Simulation summary

adsorbate-free Si(001)-(2x1), band of the Si-H stretch of SiH3 bonded to Si (the lower in wavenumber of 2 such; one mode per cell) at the reacting site after the step Si2H6(g) → Si2H5* + H* (at the two atoms of one dimer (bare Si and bare C)), 2.4 nm² cell by rev-vdW-DF2 (remark: not checked against measurements; the product may have lower forms) => IR intensity per cell from the dynamic dipole normal to the surface 17 km/mol
a-SiO2 surface at a coverage of 4.1 OH/nm², band of the O-H stretch of hydrogen-bonded OH bonded to Si (the lower in wavenumber of 2 such; one mode per cell) at the reacting site after the step O-H* + O-Hf(C5H5)(NMe2)2* → (O)2Hf(C5H5)(NMe2)* + HNMe2 (earlier: HfCp(NMe2)3 binds at O-H and loses NMe2 as HNMe2), 1.5 nm² cell by rev-vdW-DF2 (remark: not checked against measurements; one small patch, and a learned potential made the glass; the product may have lower forms) => IR intensity per cell from the dynamic dipole normal to the surface 350 km/mol